First-principles data

According to vdW-DF2, WMo2VSe8 in P3m1 has an enthalpy of formation of -0.55 eV/atom. At the HSE12s level, PdNi12Ag3 in P4/mmm shows a calculated electronic band gap of 0.00 eV.